Calculated properties

GaAl2B2N5 (space group R3m) (R3m-type order, 12% pairs of dissimilar atoms) was studied in r²SCAN, where its ΔE relative to the R3m ordered structure (25% unlike pairs) equals -4.369 meV per atom.